Computed values

| Compound | Space group | System | Method | Remark | Result |
|---|---|---|---|---|---|
| aqueous-phase reaction of HF2⁻ with Si(SiH3)2(OH)-SiH3 (Si cluster model) that breaks the Si-Si bond | - | microsolvated by 3 extra waters, 1 mol/L etchant, associative route | LC-ωPBE-D3(BJ)/SMD//B3LYP-D4 | this method missed its lab check | G_rel of the reactant complex (RC) at 25 °C, with the infinitely separated reactants set to zero 20.3 kJ/mol; ΔG‡(TS1) vs. separated reactants (Si–F formation, 25 °C) 61.2 kJ/mol; Gibbs free energy at 25 °C of adduct intermediate Int1 referenced to the infinitely separated reactants 45.9 kJ/mol; second-intermediate free energy referenced to the free reactants (bond broken, entering group bonded to the centre, 25 °C) 82.4 kJ/mol; G(TS3, 2 H transfers) − ΣG(isolated reactants) at 25 °C 85.2 kJ/mol; free energy of the product complex with respect to the isolated reactants at 25 °C -71.1 kJ/mol |
| amorphous 3:1:1 indium-gallium-zinc oxide | - | O atom (neighbours In at 2.01 Å (which has 5 O), In at 2.08 Å (6 O), In at 2.16 Å (5 O); 2.69 Å from the defect) at an O vacancy (charge +2; the missing O was bonded to 2 In and 2 Zn; nearest metals Zn at 2.2 Å, In at 2.4 Å, In at 2.5 Å, Zn at 2.7 Å and Ga at 3.4 Å) | HSE06 on r²SCAN geometries | such values missed their lab check; a learned potential made the glass | ¹⁷O QCC (C_Q) 5.11 MHz; electric-field-gradient (EFG) asymmetry η 0.52 |
| interstitial Cl in amorphous In-Ga-Zn oxide (In:Ga:Zn = 1:4:1) | - | mean over sites, Fermi level at the conduction band minimum, against ½Cl2 | hybrid DFT (HSE06) | a learned potential made the glass; not checked against measurements | ΔEf (charge -1) -0.81 eV |
| Si2H6 adsorbed on H-terminated Si(110), with one H on each top Si atom | - | molecular adsorption, coverage 0.80 nm⁻² | r²SCAN+rVV10 | - | shortest adsorbate-surface Si(ads)···H(surf) contact (non-bonded) 3.05 Å; largest Si-Si bond length change, adsorbed minus free molecule 0.004 Å; largest Δr(Si–H) upon adsorption -0.001 Å |
| the aqueous half-reaction [MoOCl(OH)2(H2O)2] + H⁺ + e⁻ ⇌ [MoCl(OH)3(H2O)2] | - | - | PBE0-D3(BJ)/SMD//B3LYP-D4 with 12 explicit outer waters | the method's mean absolute error on like measurements is 0.19 V | E⁰ vs. standard hydrogen electrode -0.12 V |
| bare (111) face of platinum | - | reaction [C4H9S]* + Hf(NMe2)4 → NMe2* + [C4H9S]Hf(NMe2)3 (Hf(NMe2)4 = tetrakis(dimethylamido)hafnium) at a full inhibitor layer of butanethiol (bound by BuSH → C4H9S* + ½ H2; 5.4 per nm²), less one molecule per cell,, supercell area 1.67 nm², p_gas = 10 Pa | transition-state theory on rev-vdW-DF2//r²SCAN+rVV10 | not checked against measurements; a surface atom is drawn up, over an unknown barrier; from a constrained structure, not a true saddle; the final products' energy is unknown; with estimated vibrations | log10 of the net rate per site in s⁻¹ at 150 °C, for this reaction in the absence of competing ones -37.0; log10 of the net rate per site in s⁻¹ at 250 °C, for this reaction in the absence of competing ones -31.1; log10 of the net rate per site in s⁻¹ at 350 °C, for this reaction in the absence of competing ones -27.1 |
| 4H-SiC | P63mc | C antisite on the Si site complexed with an interstitial H atom, 4H polytype, charge 0, Cs symmetry, atom: the defect's C, with 3 C and 1 H as neighbours | DFT (r2SCAN) | - | ωE (stiffest axis, all other atoms clamped) 773 cm-1; middle principal Einstein frequency of the atom with the rest of the lattice held fixed 768 cm-1; lowest vibrational wavenumber from the single-atom partial Hessian (all other atoms frozen) 507 cm-1 |
| CCHCHC adsorbed on O-precovered Rh(111) with 6.0 O atoms per nm² | - | lateral cell area: 1.01 nm² | rev-vdW-DF2 | - | sum of net atomic Bader charges over the adsorbate -0.50 e; ΔWF on adsorption -0.60 eV; upper end of the adsorbate's harmonic vibrational spectrum 3081 cm-1 |